Computed values

Task: estimate the r2SCAN meta-GGA result for a neutral Zr vacancy (V_{Zr}) in Zr6ON in R32 (9d site (0.34, 0, 0), Zr-rich conditions).
Answer: unrelaxed defect formation energy 3.23 eV and Δμ_tot 0.0 μB